Calculations on the splitting of the germanium model compound Ge(GeH3)(OH)2-GeH3 at the Ge-Ge bond by the HF2⁻ anion in water (4 further explicit waters, etchant at 1 mol/L, an alternative to the lowest path found, direct path with no adduct) with PBE0-D3(BJ)/SMD//B3LYP-D4 (remark: this method missed its lab check; ωB97M-V's barriers for Ge and SiGe are far above those from measured etch rates) yield a Gibbs energy barrier at 25 °C (largest rise from the reactants or any minimum reached first) of 113.0 kJ/mol.
Calculations on Sn impurity in RuSi (Pm-3m) (rich limits set by the pure elements or spontaneous vacancies, ignoring other compounds) with r2SCAN (remark: this method missed its lab check) yield an equilibrium activation energy of diffusion by Si vacancies, from its most stable site (Ru-rich) of 2.38 eV and an equilibrium activation energy of diffusion by Si vacancies, from its most stable site (Si-rich) of 2.65 eV.